Simulation summary

- (015) CoMn surface (space group Imma, no. 74): r2SCAN meta-GGA surface energy 2.16 J/m2
- (10-1) S4SnTl4 surface (space group P2/m, no. 10): r²SCAN+rVV10 surface energy 0.24 J/m2
- (101) As3Sc4 surface (space group Pnma, no. 62): r²SCAN+rVV10 surface energy 1.34 J/m2
- (111) S4SiV2 surface (space group Fd-3m, no. 227): r2SCAN meta-GGA (remark: may be polar) surface energy 0.91 J/m2
- (103) InSbSn3 surface (space group Imma, no. 74): r²SCAN+rVV10 surface energy 0.61 J/m2
- (114) GaIr2Mn4Os surface (space group I-4m2, no. 119): r2SCAN meta-GGA surface energy 1.79 J/m2
- (105) B3CoFe4 surface (space group I4/mcm, no. 140): DFT (PBEsol) surface energy 3.27 J/m2
- K2Cu3Ni2F15 (space group R-3m), (01-12) surface: r²SCAN+U (remark: may be polar) surface energy 0.65 J/m2
- (010) BiCl7Hf surface (space group Pmc21, no. 26): r²SCAN+rVV10 (remark: perhaps lowered by a distortion) surface energy 0.12 J/m2
- (010) CaHf2O5 surface (space group P21/c, no. 14): r2SCAN meta-GGA surface energy 1.08 J/m2
- (21-30) Co3W surface (space group P-6m2, no. 187): r2SCAN meta-GGA surface energy 2.22 J/m2
- CuScZrS4 (space group Imma), (110) surface: r2SCAN meta-GGA surface energy 0.59 J/m2
- (110) CCoY surface (space group Cmcm, no. 63): r2SCAN meta-GGA surface energy 1.02 J/m2
- (001) As4CdGe2Zn surface (space group I-42m, no. 121): r²SCAN+rVV10 surface energy 0.71 J/m2
- (011) P2Se6Ti surface (space group Fdd2, no. 43): r2SCAN meta-GGA (remark: may be polar) surface energy 0.20 J/m2
- Fe2CoGe (space group F-43m), (331) surface: r2SCAN meta-GGA surface energy 1.99 J/m2
- (130) Fe4Si2Y surface (space group Pnnm, no. 58): r2SCAN meta-GGA surface energy 1.89 J/m2
- (10-2) C3FeHf4P2 surface (space group P21/m, no. 11): r2SCAN meta-GGA surface energy 1.66 J/m2
- (211) Heusler Au2InSc surface: r2SCAN meta-GGA surface energy 1.12 J/m2
- (001) B2SiTiW4 surface (space group I4/mcm, no. 140): r2SCAN meta-GGA surface energy 3.38 J/m2
- Zr3Os3Si2B (space group P-62m), (10-10) surface: r2SCAN meta-GGA surface energy 2.59 J/m2
- K14(TeSe2)(PO4)4 (space group P1), (1-10) surface: r2SCAN meta-GGA (remark: perhaps lowered by a distortion) surface energy 0.39 J/m2
- (001) FeMoNbRu3SnZn surface (space group P4/nmm, no. 129): DFT (PBEsol) surface energy 2.39 J/m2
- (010) Fe6MnSi surface (space group Cmmm, no. 65): r2SCAN meta-GGA surface energy 2.45 J/m2